DFT results

* Br2F2Rb2Sn (Pnma, no. 62), (101) slab: r2SCAN+rVV10 surface energy per unit area 0.25 J m-2
* A15 Mo3Ge (Pm-3n), (110) surface: DFT-PBEsol surface energy per unit area 2.67 J m-2